DD-RSH-CAM gives Au2ZnSiS2Se2 (space group C2) a calculated smallest valence-to-conduction band gap at the same k-point of 1.890 eV.